crystal	case	theory	remark	result
parallel bilayer of CdI$_2$-type ZnBr$_2$ on ZrS$_2$ in AbC BcA stacking	sites lettered from the bottom, anions in capitals, strained to a common lattice	optB86b-vdW	not checked against measurements; sensitive to the choice of valence shells	total energy relative to the AbC AbC-stacked bilayer 11.92 meV per unit cell; vdW gap d$_{vdW}$ (atomic plane to atomic plane) 3.166 angstrom
parallel bilayer of MgBr2 on SnSe2 with its upper layer shifted 7/12 of the cell's long diagonal from AbC CaB stacking	sites lettered from the bottom, anions in capitals, strained to a common lattice, AbC AbC is at 1/3	r2SCAN+rVV10	not checked against measurements	total energy relative to the AbC AbC-stacked bilayer 9.03 meV per unit cell; vdW gap d$_{vdW}$ (atomic plane to atomic plane) 3.359 angstrom; electrostatic potential step Δφ across the slab (vacuum above minus below) 98.4 mV
parallel bilayer of CdI2-type ZnBr2 in AbC CaB stacking	sites lettered from the bottom, anions in capitals	HSE06-D3(BJ) on r2SCAN+rVV10 geometries	not checked against measurements; sensitive to the layer spacing, which this method didn't relax	total energy relative to the AbC AbC-stacked bilayer 66.75 meV per unit cell
a bilayer of BiTeBr (Br-Bi-Te from the bottom) on BiTeBr (Te-Bi-Br from the bottom) midway between AbC AbC and AbC BcA stacking	sites lettered from the bottom, anions in capitals	HSE06-D3(BJ) on r2SCAN+rVV10 geometries	not checked against measurements; sensitive to the layer spacing, which this method didn't relax	total energy relative to the AbC AbC-stacked bilayer 28.00 meV per unit cell
ZrSSe/PtSe$_2$ heterobilayer, ZrSSe top layer (Se-Zr-S from below) offset by 7/12 of the cell's long diagonal from AbC CaB stacking	sites lettered from the bottom, anions in capitals, strained to a common lattice, AbC AbC is at 1/3	r2SCAN+rVV10	not checked against measurements	total energy relative to the AbC AbC-stacked bilayer 27.31 meV per unit cell; vdW gap d$_{vdW}$ (atomic plane to atomic plane) 3.223 angstrom; electrostatic potential step Δφ across the slab (vacuum above minus below) 28.8 mV
van der Waals homobilayer of CdCl$_2$ (twist angle θ = 0°, AbC BcA stacking)	sites lettered from the bottom, anions in capitals	LDA	not checked against measurements	total energy relative to the AbC AbC-stacked bilayer -1.38 meV per unit cell; vdW gap d$_{vdW}$ (atomic plane to atomic plane) 2.853 angstrom; interlayer C-mode frequency (rigid-layer approximation) 16.6 cm⁻¹; rigid-layer breathing mode frequency 32.7 cm⁻¹
a parallel bilayer of CdI2-type PbCl2 midway between AbC AbC and AbC BcA stacking	sites lettered from the bottom, anions in capitals	rev-vdW-DF2 in Quantum ESPRESSO on VASP's geometries	not checked against measurements	total energy relative to the AbC AbC-stacked bilayer 17.46 meV per unit cell
parallel bilayer of MgBr2 on HfSe2 with its upper layer shifted 1/6 of the cell's long diagonal from AbC CaB stacking	sites lettered from the bottom, anions in capitals, strained to a common lattice, AbC AbC is at 1/3	r2SCAN+rVV10	not checked against measurements	total energy relative to the AbC AbC-stacked bilayer 39.18 meV per unit cell; vdW gap d$_{vdW}$ (atomic plane to atomic plane) 3.597 angstrom; electrostatic potential step Δφ across the slab (vacuum above minus below) 94.7 mV
a bilayer of ZrSSe (S-Zr-Se from the bottom) on SnS2 midway between AbC AbC and AbC BcA stacking	sites lettered from the bottom, anions in capitals, strained to a common lattice	rev-vdW-DF2	not checked against measurements; sensitive to the choice of valence shells	total energy relative to the AbC AbC-stacked bilayer 24.91 meV per unit cell; vdW gap d$_{vdW}$ (atomic plane to atomic plane) 3.065 angstrom